Simulation summary

| formula | space group | theory | birefringence | refr. index | experimental value |
|---|---|---|---|---|---|
| KLaPdO3 | C2/m | r2SCAN, of the electrons alone, at long wavelengths | 0.539 | 2.269 | - |
| Zn2GeO4 | R-3 | HSE06, of the electrons alone, at long wavelengths | 0.032 | 1.745 | refractive index 1.769 (hexagonal, at 589 nm, in the basal plane) |
| Cu3VO6 | Cmc21, #36 | HSE06, on the structure from r2SCAN, of the electrons alone, at long wavelengths | 0.497 | 2.192 | - |
| AsSe2 | C2 | r2SCAN, of the electrons alone, at long wavelengths | 0.886 | 3.073 | - |
| BaAu2O4 | I41/a, #88 | r2SCAN, of the electrons alone, at long wavelengths | 0.353 | 2.416 | - |
| CaMnO3 | Pnma, #62 | HSE06, on the structure from r2SCAN, of the electrons alone, at long wavelengths | 0.021 | 2.625 | - |
| Ba6La2In4O15 | Cc, #9 | r2SCAN, of the electrons alone, at long wavelengths | 0.024 | 2.019 | - |
| NdHfSbO6 | P312, #149 | r2SCAN, of the electrons alone, at long wavelengths | 0.134 | 1.955 | - |
| ordered Hf0.5Zr0.5O2 | Cmmm, #65 | r2SCAN, of the electrons alone, at long wavelengths | 0.132 | 2.125 | - |
| Zr3SnO8 | P-1, #2 | r2SCAN, of the electrons alone, at long wavelengths | 0.105 | 2.171 | - |
| zircon (ZrSiO4) | - | r2SCAN, of the electrons alone, at long wavelengths | 0.052 | 1.969 | size of the birefringence 0.059 (zircon, high-type zircon), refractive index 1.923 (zircon, at 589 nm, approximate) |
| scheelite-type GdVO4 | - | HSE06, on the structure from r2SCAN, of the electrons alone, at long wavelengths | 0.079 | 2.085 | - |